Computed values

Compound & Space group & System & Theory & Remark & ΔH$_f$ [eV atom⁻¹] \\
\hline
RhAg$_2$Zn$_5$ & I4/mmm & - & PET-MAD-S 1.6 (machine-learned potential) & - & -0.19 \\
Cs$_2$LiAlCl$_6$ & P$\bar{3}$m1 & - & DFT-HSE06 & - & -1.98 \\
V$_2$RhGa & I4/mmm & - & DFT-PBEsol & - & -0.42 \\
CdZn3Se2Te2 & R3m & - & DFT-HSE06 & - & -0.71 \\
W2S3Te & Cm & sheet, 1 layer & HSE06+D3(BJ) & doubtful: it includes the strain energy of another functional's geometry & -0.60 \\
LiRhSe$_2$ & P$\bar{3}$m1 & - & DFT (LDA) & doubtful: it includes the strain energy of another functional's geometry & -0.75 \\
HfTiSn & P$\bar{6}$2m & - & DFT-PBEsol & - & -0.41 \\
ZnAlPS & R3m & - & PET-MAD-S 1.6+D3(BJ) (machine-learned potential) & - & -0.90 \\
InAl$_6$N$_7$ & Imm2 & - & SCAN & doubtful: it includes the strain energy of another functional's geometry & -1.43 \\
ordered BaSe$_{1.5}$S$_{0.5}$ & P1 & - & optPBE-vdW & doubtful: it includes the strain energy of another functional's geometry & -1.51 \\
TlCdFBr$_2$ & P2$_1$/m & - & r²SCAN+rVV10 & - & -1.54 \\
Ca$_2$MgS$_3$ & Immm & - & DFT-r2SCAN & - & -2.18 \\